DFT results

Formula  Space group  Case  Theory  Remark  Result
CdZnSSe  Pmm2  at 1.5 GPa  PBE+D3(BJ)  -  volume 23.4 Å³ per atom
monoclinic ordered Sn0.125Si0.875  Pm, No. 6  (100) biaxial strain, ε = +1.5%  AM05  -  lowest optical phonon at the zone centre (negative if imaginary) -34.51 cm⁻¹
half-Heusler TiNiGe  F-43m, No. 216  -  PBE  -  formation energy -0.69 eV per atom
cubic ordered Hf0.25Zr0.75S2  P-43m, No. 215  -  HSE06@PBE  -  calculated smallest direct gap 2.104 eV
monoclinic Cd3SSe2  Cm, No. 8  -  PW91  doubtful: it includes the strain energy of another functional's geometry  energy relative to the Imm2 order 1.687 meV/atom
monoclinic TiGe2O6  C2, No. 5  -  SevenNet-l3i5 (machine-learned potential)  without LO-TO splitting  highest zone-center phonon 938 cm⁻¹
antimony sulfide bromide  -  free-standing 2D crystal, with the lattice vectors of NiSBr  LDA  -  mean distance to the nearest neighbour 2.654 Å; mean distance from the Sb site to its 6 nearest neighbours 2.747 Å
NaMoSO  R3m  -  PBEsol  -  elastic constant C13 55.56 GPa; elastic constant C33 164.9 GPa; elastic constant C44 39.18 GPa; Poisson's ratio (Hill average) 0.267; longitudinal speed of sound in a polycrystal 5.830 km/s; transverse speed of sound in a polycrystal 3.286 km/s
trigonal ordered ZnS0.75Se0.25  P3m1, No. 156  (0001) biaxial strain, ε = +1%  PBEsol  -  strain normal to the (0001) plane -0.622 %
hexagonal lead titanium nitride (PbTiN2)  P-6m2, No. 187  -  SevenNet-l3i5 (machine-learned potential)  -  lowest optical phonon at the zone centre (negative if imaginary) -354.4 cm⁻¹
tetragonal LiNiOF  P4/nmm, No. 129  -  PBE+U  -  volume 9.0 Å³ per atom
HgAu2N  P4/mmm  -  PBEsol  without LO-TO splitting  highest zone-center phonon 497 cm⁻¹
GeBiSbTe4  -  free-standing 2D crystal, strained -2% along both in-plane axes  WC  doubtful  electron affinity 3.93 eV
rutile TiO2  P42/mnm  +3% biaxial strain in the (110) plane, other dimensions held  Buckingham (force field)  -  energy relative to the unstrained cell 31.67 meV/atom; mean in-plane stress, positive in tension 15.38 GPa
cubic platinum bismuth selenide (Pt3Bi2Se2)  I2_13, No. 199  -2% [110] uniaxial strain  SevenNet-0 (machine-learned potential)  -  volume 23.0 Å³ per atom
trigonal Ge3Si2C  P3m1, No. 156  -  GFN1-xTB (tight binding)  -  elastic Debye temperature 315.5 K